Simulation summary

formula & symmetry & case & theory & remark & result \\
\hline
tulameenite (FePt$_{2}$Cu) & - & (111) surface plane & r2SCAN meta-GGA & - & surface energy γ 1.8 J/m² \\
thortveitite (scandium pyrosilicate) & C2/m, no. 12 & - & HSE06 hybrid DFT & with a line 98% as strong at 422 cm⁻¹ & HSE06 Raman shift of the most intense line above 50 cm⁻¹ 440 cm⁻¹ \\
Bi$_{3}$Sb & R3m, no. 160 & - & r2SCAN+D4 & - & volume 35 Å³ per atom \\
Na$_{2}$Sn$_{2}$Se$_{3}$ & P2$_{1}$/c, no. 14 & - & r2SCAN+rVV10 & - & volume 27 Å³ per atom \\